Computed values

reaction Rh(C2H4)2(Cp)* → Rh(cyclo[CCHCHCHCH])(C2H4)2* + H* on Rh(111) precovered with 1.3 (Cp) per nm², 1.57 nm² surface supercell by harmonic transition-state theory on optB88-vdW//rev-vdW-DF2 (remark: the same calculation in rev-vdW-DF2 missed its lab check on clean surfaces' barriers; any barrier to entering the layer is left out; may be too fast, as any rise to the separated fragments isn't counted) -> log10(reaction probability per collision from the gas) at 300 °C, site blocking by the layer ignored 0.0
elementary step CHCHCHC* → CHCHC* + CH* on CoSi(100) with mixed Co/Si termination by optB88-vdW//rev-vdW-DF2 (remark: not checked against measurements) -> reaction energy with each species adsorbed separately 0.63 eV
interstitial H in amorphous In-Ga-Zn-O with an In:Ga:Zn atomic ratio of 5:1:6, mean over samples, EF = Ec, versus ½H₂ by HSE06 (relaxed in HSE06) (remark: a learned potential made the glass; the activation energy is too high, to judge by measurements) -> E_f + Em (lowest formation energy, long-range migration barrier), q = +1 0.02 eV
alpha-GeTe (R3m), substitutional Al on the Ge site by HSE06 -> nearest-neighbour Al–Te distance, charge state +1 2.75 Å, magnitude of the Al displacement from its lattice site for defect charge +1 0.15 Å
B3-type Al₀.₆₇Sc₀.₃₃N with Lu at 4.17% cation-site occupancy, stress-free, Al₃₀Sc₁₆Lu₂N₄₈ SQS supercell, one configuration by PBEsol (remark: the same calculation in HSE06 missed its lab check) -> computed Eg (counting any defect levels) 2.68 eV
zinc-blende AlP, B in an interstitial position by DD-RSH-CAM -> nearest-neighbour B–P distance, charge state +3 1.96 Å, nearest-neighbour B–P distance, charge state +2 2.03 Å, nearest-neighbour B–P distance, charge state +1 1.73 Å, nearest-neighbour B–P distance, charge state 0 2.04 Å, nearest-neighbour B–P distance, charge state -1 1.82 Å
cubic Mo (Im-3m), glide on (110) with slip vector 1/2[1-11], 3% tensile strain normal to the plane, including the work done against the constant normal stress by PBEsol on r2SCAN geometries (remark: not checked against measurements) -> unstable stacking fault energy γ_usf with relaxation only normal to the slip plane 1265 mJ/m²
gas-phase reaction Pb(OMe)2 → Pb(OMe) + OMe by r2SCAN-D4//PBE0-D3(BJ) (remark: not checked against measurements) -> reaction enthalpy for bond cleavage at 298 K 256.8 kJ mol⁻¹
a-SiO₂ slab with 4.1 surface OH per nm², reaction [C6H4N3]* + HfCl4 → Cl* + [C6H4N3]HfCl3 at a full inhibitor layer of benzotriazole (bound by benzotriazole + OH* → C6H4N3* + H2O; 2.1 per nm²), 1.45 nm² surface unit cell by optB88-vdW//r2SCAN+rVV10 (remark: not checked against measurements; an unconfirmed saddle; one patch of a glass that a learned potential made; the slab has a lower form) -> ETS relative to the separated reactants 0.34 eV, barrier height measured from the adsorbed state 1.51 eV
SrTiO₃-based perovskite alloy with 1 La on the Sr sublattice and 1 Al on the Ti sublattice per 4 formula units, lowest arrangement found, (001) film clamped to the lattice of SrMoO3, space group P1, pseudocubic axes a ≤ b by PBEsol on r2SCAN+rVV10 geometries (remark: not checked against measurements; for one orientation of the dopants) -> average titanium Born charge along a 6.05 e, site-averaged b-axis Born effective charge of titanium 6.06 e, mean Z*cc(Ti) 6.62 e, average aluminum Born charge along a 3.91 e, site-averaged b-axis Born effective charge of aluminum 3.94 e, mean Z*cc(Al) 3.98 e
surface-bound TiI₃ on silicon-terminated C54-TiSi₂(111) by detailed balance with unit sticking on rev-vdW-DF2 (remark: this method missed its lab check on binding energies) -> desorption rate constant at 200 °C, log10(k/s⁻¹) -12.6, desorption rate constant at 300 °C, log10(k/s⁻¹) -7.4, desorption rate constant at 400 °C, log10(k/s⁻¹) -3.7
aqueous-phase Si–F bond scission in Si(OH)F₂-F by water (aided by HF), extra explicit waters: 3, etchant: 1 M, mechanism: associative by ωB97M-V/SMD//B3LYP-D4 (remark: this method missed its lab check) -> electronic complexation energy (reactant complex minus separated reactants) -24.8 kJ mol⁻¹, electronic energy ΔE of the first TS (formation of the silicon-oxygen bond) with the isolated reactants as zero -33.6 kJ mol⁻¹, ΔEel (separated reactants → INT1 adduct) -55.1 kJ mol⁻¹, TS2 electronic energy (H transfer, vs. free reactants) -42.1 kJ mol⁻¹, electronic energy change on forming the second intermediate (an adduct) from the isolated reactants -53.8 kJ mol⁻¹, electronic energy of the third transition state relative to the separated reactants (Si-F breaks and 3 H transfers) -9.5 kJ/mol
clean α-Al₂O₃(0001), surface O atom (bonded to Al, and to Hf of the adsorbate; 2.1 Å above the adsorbate-free surface's top heavy atom) beside the adsorbed product of the step HfCl3* → HfCl2* + Cl* (earlier: HfCl4 dissociates at its bond to Cl), adsorbed at a surface density of 0.73 × 10¹⁴ per cm² by r2SCAN on r2SCAN+rVV10 geometries (remark: the product may have lower forms) -> Bader charge on O in the ground state -1.34 e, Q_Bader of O (final state, incl. core-hole charge) -0.77 e
monoclinic HfO₂, Mo in an interstitial position, M_tot = 2 μ_B at q = +2, M_tot = 1 μ_B at q = +1, metastable state at q = +1 by r2SCAN (remark: the host also self-traps holes; such barriers missed their lab check, and real ones can be far lower) -> classical hole trapping barrier from configuration-coordinate potential energy curves, defect charge +1 before capture 1.09 eV, Marcus barrier height for hole trapping at the defect with charge +1 1.10 eV
gas-phase dissociative ionization e⁻ + Zr(NCO)(OMe)3 → Zr(NCO)(OMe)2⁺ + OCH3 + 2 e⁻ by B2GP-PLYP-D3(BJ)//ωB97X-D3(BJ) (remark: not checked against measurements) -> thermodynamic threshold energy at 0 K 11.32 eV
gas-phase dissociative electron attachment e⁻ + TeCl(NHMe) → Te(NHMe) + Cl⁻ by B2GP-PLYP-D3(BJ)//ωB97X-D3(BJ) (remark: not checked against measurements) -> thermodynamic threshold energy at 0 K -0.81 eV
MoF₆* + SiI₃* -> MoF₅* + SiFI₃* on Si-terminated tetragonal MoSi₂ (112) by rev-vdW-DF2 (remark: this method puts whole depositions too far uphill; an adsorbate has partly split) -> reaction energy with each species adsorbed separately -0.91 eV
amorphous InGaZnO₄ quenched at 3 K/ps, In atom (bonded to 4 O and 1 H; to 5 O without the defect; 2.05 Å from the defect) at an O vacancy holding one H (charge +1; as H on metal; the missing O was bonded to 2 In and 1 Zn; nearest metals Zn at 1.8 Å, In at 2.1 Å, In at 2.1 Å, Ga at 3.3 Å and Zn at 3.5 Å) by HSE06 on r2SCAN geometries (remark: such values missed their lab check, which had only other elements; a learned potential made the glass) -> ¹¹⁵In NQCC (C_Q) -180 MHz
Al_Ga close to the interface of the a-SiO₂/a-InGaZnO₄ heterostructure, model no. 2, a-InGaZnO₄ side of interface 1, d = 2.3 Å by TASK (remark: one site in one model; shallow levels aren't counted) -> only stable charge state within the gap of amorphous InGaZnO₄ 0.00 e
bare Cu(111) slab, C atom (in C3H11AlN; bonded to 3 H and N; one of 3 alike) of reacted AlH3(NMe3) (split into C3H11AlN (on Cu) and H (on Cu)), adsorbed at a surface density of 1.14 × 10¹⁴ per cm² by r2SCAN ΔSCF on r2SCAN+rVV10 geometries (remark: not checked against measurements; other products may be lower) -> initial-state part of the C 1s shift (relative to C bonded to 3 H and N in gaseous AlH3(NMe3), after adding the adsorbate-free surface's work function) 1.28 eV
an isolated pair of neutral Cl and La atoms, lowest electronic state found, head-on collision, by centre-of-mass energy by scalar-relativistic PBE0 (remark: not checked against measurements) -> minimum interatomic separation R_min in a collision at 1000 eV 0.589 Å, minimum interatomic separation R_min in a collision at 3000 eV 0.4018 Å
Cl/Ag(100) with 0.8 Cl atoms nm⁻² adsorbed on the originally clean surface, removal of one surface atom as Ag(g), surface unit cell of 1.33 nm² by rev-vdW-DF2//r2SCAN+rVV10 (remark: not checked against measurements; an upper bound) -> ΔE_rem (minimum over sites found, any ligands supplied by the surface) 3.10 eV
P substituting for Al at the Σ3 (112)[1-10] symmetric tilt grain boundary in L12 Al3Sc, boundary loaded with 1.22 solute atoms per nm² by r2SCAN -> nearest-neighbour P–Sc spacing (minimum) 2.62 Å, nearest-neighbour P–Al spacing (minimum) 2.72 Å, net Bader charge of the P solute atom -1.94 e, additional expansion perpendicular to the boundary plane vs. the clean boundary -0.04 Å
the gas-phase dissociative ionization e⁻ + SiMe3Br → SiMe3⁺ + Br + 2 e⁻ by r2SCAN-D4//ωB97X-D3(BJ) (remark: not checked against measurements) -> thermodynamic threshold energy at 0 K 10.54 eV